SevenNet-l3i5 (machine-learned potential) run on BiVF6 (space group R-3, rhombohedral) finished: bulk modulus = 6 GPa
MACE-MPA-0 (machine-learned potential) run on Au4InSb3 (space group Cmmm, orthorhombic) finished: bulk modulus = 67 GPa
HSE06 run on KBiSn2O6 (space group R3, rhombohedral) finished: bulk modulus = 132 GPa
GFN1-xTB (tight binding) run on Al2PAs (space group R-3m, rhombohedral) finished: bulk modulus = 54 GPa
SevenNet-0 (machine-learned potential) run on Fe2CoB2 (space group Immm) finished: bulk modulus = 269 GPa
HSE06 run on Cs2H2Te (space group C2/c) finished: bulk modulus = 11 GPa
r²SCAN run on In4AlAs2Sb3 (space group Imm2, orthorhombic) finished: bulk modulus = 51 GPa
HSE06 run on FrCrS2 (space group R-3m, rhombohedral) finished: bulk modulus = 56 GPa
BEEF-vdW run on tantalum diselenide (space group R3m, rhombohedral), at 6 GPa finished: bulk modulus = 78 GPa [experiment: TaSe2 (phase not stated) at ambient pressure: bulk modulus = 44 GPa]
MACE-MPA-0 (machine-learned potential) run on TaV2Si6 (space group C222) finished: bulk modulus = 214 GPa
r2SCAN+rVV10 run on TiWS2Se2 (space group P-3m1) finished: bulk modulus = 47 GPa
MACE-MPA-0 (machine-learned potential) run on SnPtO4 (space group I41md, tetragonal) finished: bulk modulus = 175 GPa
PET-OMat-S (machine-learned potential) run on CsZn4Bi3 (space group P4/mmm, tetragonal) finished: bulk modulus = 18 GPa
GFN1-xTB (tight binding) run on Ti4N3 (space group I4/mmm, tetragonal) finished: bulk modulus = 213 GPa
PET-OMat-S (machine-learned potential) run on TaZn3 (space group P-6m2, hexagonal) finished: bulk modulus = 99 GPa
LDA run on LiTiRhSn (space group F-43m, cubic) finished: bulk modulus = 151 GPa
PET-OMat-S (machine-learned potential) run on CuIrNiAl (space group Pmmm, orthorhombic) finished: bulk modulus = 194 GPa
HSE06 run on TiNb2Ga3 (space group Cmmm), on the lattice of TiV2Ga3 finished: bulk modulus = 237 GPa
r²SCAN run on CoNi2Al8 (space group P-1, triclinic), on the lattice of CoNi2Sn8 finished: bulk modulus = 20 GPa
PET-MAD-S 1.6 (machine-learned potential) run on VWCN (space group P3m1, trigonal) finished: bulk modulus = 291 GPa
BLYP run on RbHgTlCl6 (space group P312) finished: bulk modulus = 13 GPa
r²SCAN run on Mg3Al2O6 (space group R3m, rhombohedral) finished: bulk modulus = 168 GPa
MACE-MPA-0 (machine-learned potential) run on Pb4SnS3Se2 (space group I4/mmm, tetragonal) finished: bulk modulus = 47 GPa
r2SCAN+D3(BJ) run on TiW3S4Se4 (space group P3m1) finished: bulk modulus = 54 GPa